Computed values

1. SnS2 [Ibam]: r2SCAN+rVV10 minimum Sn–S interatomic distance 2.42 angstrom
2. orthorhombic RbCuHfSe2S [Cmcm]: r2SCAN meta-GGA minimum Cu–S interatomic distance 2.32 angstrom, minimum Cu–Se interatomic distance 2.40 angstrom, minimum Hf–S interatomic distance 2.61 angstrom, minimum Rb–S interatomic distance 3.39 angstrom